Simulation summary

A Zn atom (bonded to 4 O; 2.53 Å from the defect) at interstitial H (charge -1; as a hydroxyl; nearest metals Ga at 2.4 Å, Ga at 2.5 Å, Zn at 2.5 Å, Zn at 2.7 Å and In at 2.9 Å) in a-InGaZnO4 at a low density of 5.53 g/cm³ was studied in HSE06 on r²SCAN geometries (remark: such values missed their lab check; a learned potential made the glass; metals trap two of the electrons, and in HSE06 such forms are almost never as stable as charge +1; includes a lasting rearrangement of the glass), where its ⁶⁷Zn quadrupole coupling C_Q (eQV_zz/h) equals 17.7 MHz.